Computed values

Formula  Symmetry  Case  Theory  Remark  Result
V_SiH_4 complex near the SiO₂/Si₀.₇₅Ge₀.₂₅(110) interface with the Si₀.₇₅Ge₀.₂₅ strained to Si  -  2.9 Å into the Si0.75Ge0.25 from interface 1  DFT (r2SCAN)  one site in one model; includes a wider rearrangement of the stack; its rebonding leaves an atom further out short of a bond; not checked against measurements  binding energy (positive if bound) relative to 4 separate atoms of interstitial H 9.5 Å into the Si0.75Ge0.25 (Fermi level at the VBM of Si0.75Ge0.25) 6.61 eV; binding energy (positive if bound) relative to 4 separate atoms of interstitial H 9.5 Å into the Si0.75Ge0.25 (Fermi level at mid-gap of Si0.75Ge0.25) 7.71 eV
amorphous Ga-Zn oxide (Ga:Zn = 1:2)  -  O atom (bonded to 1 Ga and 3 Zn at 1.89 to 2.09 Å) (the 3rd highest in coupling of 3 such), defect-free, quenched sample 5  LAK on r2SCAN geometries  such values missed their lab check; a learned potential made the glass  ¹⁷O quadrupole coupling constant (C_Q) -0.98 MHz
In-Zn-O in the amorphous phase (In:Zn at. ratio 5:1)  -  O atom (of a hydroxyl; neighbours In at 2.20 Å (which has 6 O), In at 2.23 Å (6 O), In at 2.29 Å (6 O); H at 0.995 Å; 1.0 Å from the defect) at interstitial H (charge +1; as a hydroxyl; nearest metals In at 2.6 Å, In at 2.7 Å, In at 2.7 Å, In at 2.8 Å and In at 3.0 Å), 1 eV broadening, energy scale calibrated to ZnO's measured peak  r2SCAN with half a core hole  such values missed their lab check; a learned potential made the glass  O K-edge onset energy (σ = 0.25 Mb) 533.40 eV; centre of gravity of the oxygen K-edge X-ray absorption spectrum over 528–548 eV 539.77 eV; X-ray absorption peak energy Ep (O K edge, 1st of 2 peaks) 535.2 eV; absorption peak position E_peak at the O K edge (peak 2 of 2) 539.8 eV
precursor complex in the gas-phase ligand metathesis of TiH₃F with AlH₃ giving TiH₄ and AlH₂F  -  singlet  ωB97X-D3(BJ)  -  d(Al–F) for the bond formed by the reaction 3.96 Å; Mayer bond order (MBO) of the Al–F bond created during the reaction 0.00
the reaction Si2H6* → 2 SiH3* on Si-terminated tetragonal MoSi2(112) precovered with 1.8 C6H6 per nm²  -  1.65 nm² cell  r2SCAN+rVV10//rev-vdW-DF2  the same calculation in rev-vdW-DF2 missed its lab check on clean surfaces' barriers  transition-state energy relative to the adsorbed reactant 1.08 eV; transition-state level on the energy profile, with the gas-phase reactant as zero 0.59 eV
cubic Pt  Fm-3m  in shear on (110) along [1-10], other stresses relaxed  DFT (PBEsol)  sensitive to the electronic smearing; past the first instability in r2SCAN  true (Cauchy) shear stress when sheared by 7% 3.19 GPa; true (Cauchy) shear stress when sheared by 10.5% 3.99 GPa; true (Cauchy) shear stress when sheared by 14% 4.37 GPa; true (Cauchy) shear stress when sheared by 17.5% 4.63 GPa; true (Cauchy) shear stress when sheared by 21% 4.80 GPa; true (Cauchy) shear stress when sheared by 22.8% 4.70 GPa
rutile SnO₂  P4₂/mnm  In at the Sn position, charge +1, spin 1, about C2v symmetry, nucleus: O with 2 Sn at 2.17 to 2.18 Å and 1 In at 2.31 Å, with the most spin, mean of 2 alike  r2SCAN on HSE06 geometries  -  e²qQ/h for ¹⁷O -10.1 MHz; Voronoi spin population of the atom 0.741 electrons
reaction Rh(cyclo[CH2CH2CHCHCH2CHCHCH])(Cp)* → Rh(Cp)* + cyclo[CH2CH2CHCHCH2CHCHCH]* on Rh(100)  -  -  rev-vdW-DF2  close to its periodic image, so may depend on the cell's size; DFT didn't follow the whole path; an earlier saddle may be higher  TS Rh···C distance (bond cleavage) 3.03 Å; transition-state imaginary-mode wavenumber with immobile slab atoms, sign dropped 66 1/cm; net charge on the adsorbate at the saddle point (Bader partitioning) -0.45 e; zero-point energy correction to the forward activation energy -0.05 eV
wurtzite GaN  P6₃mc  F interstitial defect paired with Ca at the Ga position, charge -1, C1 symmetry, local vibrational mode: the 4th highest of 9, mostly of atoms other than the defect's F, in a phonon gap  DFT (r2SCAN)  -  modal KE fraction (N neighbour, 2.42 Å from defect F) 0.73; mode KE fraction on one Ga (2.01 Å from defect F) 0.04; mode KE fraction on one Ga (2.11 Å from defect F) 0.03; modal KE fraction (N neighbour, 2.27 Å from defect F) 0.02
α-Al₂O₃  -  Zn at the Al position paired with Mg at the Al position, charge +1, spin 3/2, about C1 symmetry, nucleus: O with 2 Al at 1.85 to 1.93 Å, 1 Mg at 1.95 Å and 1 Zn at 1.98 Å, 4.2 Å from the atom with the most spin  r2SCAN on HSE06 geometries  in a test radical the isotropic part was over 25% off the all-electron value  ¹⁷O hyperfine coupling (Axx + Ayy + Azz)/3 -16.2 MHz; uniaxial hyperfine constant b of the oxygen-17 nucleus (A∥ = a + 2b) -14.1 MHz
pristine monoclinic HfO₂(001)  -  surface Hf atom (bonded to 5 O, and to F of the adsorbate; 0.9 Å below the adsorbate-free surface's top heavy atom; Hf-O 1.92 to 2.41 Å, Hf-adsorbate F 2.08 Å) beside reacted hexafluorobutadiene (split into C4F4 (on Hf and O) and 2 × F (on Hf)), coverage 0.95 per nm²  r2SCAN ΔSCF on r2SCAN+rVV10 geometries  its lab check passed, but had no case like this; the surface is metastable, as it has a lower form; its calibration, in a metal, may not carry over; other products may be lower; less sure for a transition metal in a compound  Hf 4f7/2 binding energy (referenced to the vacuum level of the adsorbate-free surface, calibrated to one measured line) 22.43 eV
monoclinic Ga₂O₃  -  native O interstitial paired with Hf at the Ga position, charge +1, on the Ga site with 6 O at 1.94 to 2.07 Å and the O site with 3 Ga at 1.84 to 1.94 Å, atom: Hf with 7 O at 2.03 to 2.18 Å, part of the defect  HSE06 ΔSCF on r2SCAN geometries  such values missed their lab check, which had only other elements; the frozen core may make Hf's shifts 10 to 20% too large  ΔEB(Hf 4f) relative to Hf_Ga (q = +1) 0.00 eV